[DD-PBE0 on HSE06 geometries] HfO2 in Pca21, C on O's site next to Ti on Hf's site, charge -1, spin 1/2, on the O site with 3 Hf at a mean 2.10 Å, about C1 symmetry, nucleus: Hf with 6 O at 2.03 to 2.29 Å and 1 C at 2.25 Å, 2.25 Å from the atom with the most spin (remark: hardly checked against measurements for such a metal; this charge is never the stable one; the electron may be partly the host's own; the isotropic part lacks core polarization): A_iso(¹⁷⁷Hf) = -5.56 MHz, ¹⁷⁷Hf anisotropic hyperfine parameter b (A∥ = a + 2b) = 1.16 MHz